Simulation summary

Within ωB97M-V/SMD//B3LYP-D4 with no outer waters, aqueous [Cr(OH)(H2O)4]⁺ (square pyramidal, quintet) is found to have an IAO net charge q(Cr) of 1.24 e, an average net charge per water ligand from IAO population analysis of 0.11 e, a partial charge on the hydroxide ligand from intrinsic atomic orbital analysis of -0.70 e, an intrinsic atomic orbital (IAO) charge of the most positive hydrogen of 0.439 e and a spin population ρ$_s$(Cr) of 3.89.

Within ωB97M-V/SMD//B3LYP-D4 with no outer waters, [CrO$_3$F]⁻(aq) (four-coordinate tetrahedral, total spin 0) is found to have an IAO net charge q(Cr) of 1.47 e, a Knizia IAO charge on the ligated F atom of -0.57 e and an average partial charge on an oxo oxygen atom from intrinsic atomic orbital analysis of -0.63 e.

[Cr(C$_6$H$_5$O$_7$)(H$_2$O)$_3$] in water (octahedral, quartet, ligand bound by 1 alcohol O and 2 carboxyl O, protonated at carboxyl O; ligand, in any protonation state: citrate) was studied in ωB97M-V/SMD//B3LYP-D4 with no outer waters, where its IAO net charge q(Cr) equals 1.50 e, its intrinsic atomic orbital charge on the citrate ligand equals -2.01 e, its average net charge per water ligand from IAO population analysis equals 0.17 e, its intrinsic atomic orbital (IAO) charge of the most positive hydrogen equals 0.444 e and its spin population ρ$_s$(Cr) equals 2.92.

Within ωB97M-V/SMD//B3LYP-D4 with no outer waters, aqueous [Cr(NO3)(H2O)5]²⁺ (octahedral, quartet, ligand bound by 1 O; ligand, in any protonation state: nitrate) is found to have an IAO net charge q(Cr) of 1.61 e, an IAO charge on the NO$_3$ ligand of -0.66 e, an average net charge per water ligand from IAO population analysis of 0.21 e, an intrinsic atomic orbital (IAO) charge of the most positive hydrogen of 0.455 e and a spin population ρ$_s$(Cr) of 2.94.

aqueous [Cr(CH3N5)(OH)(H2O)4]²⁺ (octahedral, quartet, ligand bound by 1 ring N, protonated at ring N; ligand, in any protonation state: 5-aminotetrazolate) was studied in ωB97M-V/SMD//B3LYP-D4 with no outer waters, where its IAO net charge q(Cr) equals 1.53 e, its intrinsic atomic orbital charge on the 5-aminotetrazolate ligand equals 0.25 e, its average net charge per water ligand from IAO population analysis equals 0.18 e, its partial charge on the hydroxide ligand from intrinsic atomic orbital analysis equals -0.51 e, its intrinsic atomic orbital (IAO) charge of the most positive hydrogen equals 0.448 e and its spin population ρ$_s$(Cr) equals 2.92.

the [Cr(HO$_2$)(H$_2$O)$_5$]²⁺ complex in water (octahedral, quartet, ligand bound by 1 O, protonated at O; ligand, in any protonation state: peroxide) was studied in ωB97M-V/SMD//B3LYP-D4 with no outer waters, where its IAO net charge q(Cr) equals 1.56 e, its IAO charge on the HO$_2$ ligand equals -0.50 e, its average net charge per water ligand from IAO population analysis equals 0.19 e, its intrinsic atomic orbital (IAO) charge of the most positive hydrogen equals 0.450 e and its spin population ρ$_s$(Cr) equals 2.94.

Within ωB97M-V/SMD//B3LYP-D4 with no outer waters, the [Cr(C$_6$H$_5$N$_3$)(OH)(H$_2$O)$_4$]²⁺ complex in water (octahedral, quartet, ligand bound by 1 ring N, protonated at ring N; ligand, in any protonation state: benzotriazole) is found to have an IAO net charge q(Cr) of 1.53 e, an intrinsic atomic orbital charge on the benzotriazole ligand of 0.27 e, an average net charge per water ligand from IAO population analysis of 0.18 e, a partial charge on the hydroxide ligand from intrinsic atomic orbital analysis of -0.53 e, an intrinsic atomic orbital (IAO) charge of the most positive hydrogen of 0.447 e and a spin population ρ$_s$(Cr) of 2.91.

[Cr(OH)$_3$(H$_2$O)$_3$] in water (octahedral quartet, three unpaired electrons) was studied in ωB97M-V/SMD//B3LYP-D4 with no outer waters, where its IAO net charge q(Cr) equals 1.50 e, its ⟨q$_{IAO}$⟩ of the OH ligands equals -0.63 e, its average net charge per water ligand from IAO population analysis equals 0.13 e, its intrinsic atomic orbital (IAO) charge of the most positive hydrogen equals 0.433 e and its spin population ρ$_s$(Cr) equals 2.89.

Within ωB97M-V/SMD//B3LYP-D4 with no outer waters, [CrO$_2$F$_3$(OH)]2- in aqueous media (dist. oct., spin mult. 1) is found to have an IAO net charge q(Cr) of 1.54 e, a mean q$_{IAO}$ per F ligand of -0.72 e, a partial charge on the hydroxide ligand from intrinsic atomic orbital analysis of -0.46 e, an average partial charge on an oxo oxygen atom from intrinsic atomic orbital analysis of -0.45 e and an intrinsic atomic orbital (IAO) charge of the most positive hydrogen of 0.382 e.

the [CrF(H$_2$O)$_5$]²⁺ complex in water (octahedral quartet, three unpaired electrons) was studied in ωB97M-V/SMD//B3LYP-D4 with no outer waters, where its IAO net charge q(Cr) equals 1.63 e, its Knizia IAO charge on the ligated F atom equals -0.63 e, its average net charge per water ligand from IAO population analysis equals 0.20 e, its intrinsic atomic orbital (IAO) charge of the most positive hydrogen equals 0.452 e and its spin population ρ$_s$(Cr) equals 2.89.

Within ωB97M-V/SMD//B3LYP-D4 with no outer waters, the [Cr(H$_2$O)$_6$]²⁺ complex in water (octahedron, 2S+1 = 5) is found to have an IAO net charge q(Cr) of 1.30 e, an average net charge per water ligand from IAO population analysis of 0.12 e, an intrinsic atomic orbital (IAO) charge of the most positive hydrogen of 0.441 e and a spin population ρ$_s$(Cr) of 3.88.